Formula, Space group, Case, Method, Result
TiNbWN₃, No. 156, -, BEEF-vdW, D(E) averaged from about 0.4 eV below to about 0.4 eV above E_F 0.302 states/eV per atom
La₆Rh₁₀Pt₂Ga₃As₉, No. 5, two dopants in close proximity, PBEsol, D(E) averaged from about 0.4 eV below to about 0.4 eV above E_F 0.609 states/eV per atom
YCo₉Si₂, No. 141, "substitutional Zn impurity at the Si site (Zn_Si), 1-in-4 replacement", PBEsol, D(E) averaged from about 0.4 eV below to about 0.4 eV above E_F 1.204 states/eV per atom; spin polarisation of the electronic states near the Fermi level -44.13 %; net spin magnetization integrated over the cell 19.55 μ_B; highest spin magnetic moment among all atomic sites 1.256 μ_B
Ca3PdAg2, P4/mmm, "neutral Ag vacancy, 24-atom cell", r2SCAN, D(E) averaged from about 0.4 eV below to about 0.4 eV above E_F 0.544 states/eV per atom
PtNiCuAl₃, No. 156, -, r²SCAN+SOC, D(E) averaged from about 0.4 eV below to about 0.4 eV above E_F 0.257 states/eV per atom
NbPd6Zn, P4/mmm, "neutral Nb-on-Zn antisite, 32-atom cell", MS1, D(E) averaged from about 0.4 eV below to about 0.4 eV above E_F 0.270 states/eV per atom
CaTiIr₂Ge, No. 119, -, r²SCAN+SOC, D(E) averaged from about 0.4 eV below to about 0.4 eV above E_F 0.618 states/eV per atom
MgMo₂Si₂, No. 127, "neutral Mg on the Mo site (Mg_Mo), 30 atoms per supercell", PBEsol, D(E) averaged from about 0.4 eV below to about 0.4 eV above E_F 0.293 states/eV per atom
Pt₅Pd₂Zn, No. 12, -, PBEsol, D(E) averaged from about 0.4 eV below to about 0.4 eV above E_F 0.990 states/eV per atom
vanadium disilicide, No. 153, "substitutional Bi impurity at the vanadium site (Bi_V), 1-in-9 replacement", MS-PBEl, D(E) averaged from about 0.4 eV below to about 0.4 eV above E_F 0.410 states/eV per atom
FeCo₂B, No. 33, -, r2SCAN, D(E) averaged from about 0.4 eV below to about 0.4 eV above E_F 0.722 states/eV per atom; spin polarisation of the electronic states near the Fermi level -60.55 %; highest spin magnetic moment among all atomic sites 2.560 μ_B; mixing energy relative to Fe₃B and Co₃B in the Pnma structure -0.740 meV per atom
Hf₆NiSe₂, No. 157, "neutral vacancy on the Hf sublattice (V_Hf) (11-fold site), 27 atoms per supercell", HSEsol, D(E) averaged from about 0.4 eV below to about 0.4 eV above E_F 0.475 states/eV per atom